Calculated properties

Y4Sb3S [Pmm2] / r²SCAN / mean atomic volume 28.7 Å3/atom
Mg2Pb4Se5Te [P-3m1], +1.2% biaxial strain parallel to (11-20) / HSE / conduction-band effective mass 0.26 m_0
A15 V3Ge [Pm-3n], +1.5% uniaxial strain along [110] / DFT-LDA / near-Fermi-level density of states (DOS, window half-width ≈ 0.2 eV) 1.558 states/eV per atom
LaBaPSe [R3m] / GGA-PBEsol / Debye temperature (elastic) 260.9 K